{"compound": "unsupported 3-cation-layer HfO2 (-111) slab cleaved from the monoclinic P21/c phase", "system": "H2O uptake: 4 per 44 Å² per face", "method": "PBEsol on r²SCAN+rVV10 geometries", "remark": "the same calculation in r2SCAN+rVV10 missed its lab check", "surface energy (mean of both faces, relative to the crystal and free H2O at 0 K) [J/m^2]": -0.52, "E_ads per H2O on the clean slab (negative if exothermic) [eV]": -1.154}
{"compound": "a free-standing (112) film of 8 cation layers cut from tetragonal (P42/nmc) ZrO2", "system": "indexed on a 3.6 × 3.6 × 5.2 Å cell, with 1 × (O replaced by 2 F) on each face per 37 Å² cell", "method": "PBEsol on r²SCAN+rVV10 geometries", "remark": "not checked against measurements; it may have no barrier to the lower form; only metastable", "surface energy (mean of both faces, relative to the crystal and free HF and H2O at 0 K) [J/m^2]": 0.31, "E_rel w.r.t. bulk monoclinic P21/c, HF(g) and H2O(g) at 0 K [meV per cation]": 167.8, "substitution energy per O replaced with 2 F, relative to the clean slab, with HF as reactant and H2O as by-product (negative if exothermic) [eV]": -2.957, "absolute vacuum-level difference between the two surfaces [eV]": 0.01}
{"compound": "a free-standing (001) film of 8 cation layers cut from non-polar orthorhombic (Pbcn) Hf0.5Zr0.5O2", "system": "indexed on a 5.0 × 5.7 × 5.2 Å cell, Hf and Zr in alternate planes, bare", "method": "PBEsol on r²SCAN+rVV10 geometries", "remark": "not checked against measurements", "surface energy (mean of both faces) [J/m^2]": 1.60, "ΔE vs. bulk monoclinic (P21/c) [meV per cation]": 497.8, "energy of the parent bulk crystal relative to the bulk monoclinic (P21/c) phase [meV per cation]": 146.6, "absolute vacuum-level difference between the two surfaces [eV]": 0.00}
{"compound": "rhodium silicide(201) surface", "space_group": "Pnma", "system": "outer planes as cut: Rh/Rh/Si/Si at depths of 0.0/0.2/0.3/1.2 Å, axes: 5.6 × 3.1 × 6.4 Å", "method": "RPBE//rev-vdW-DF2", "remark": "not checked against measurements", "surface energy (at mid-range chemical potentials) [J/m^2]": 2.15}